Within PET-MAD-S 1.6 (machine-learned potential), PtS (P42/mmc) (remark: without LO-TO splitting) is found to have a highest zone-center phonon frequency of 478 cm⁻¹. CdRbCs₂F₆ (C2/m) was studied in PBEsol (remark: without LO-TO splitting), where its highest zone-center phonon frequency equals 398 cm⁻¹.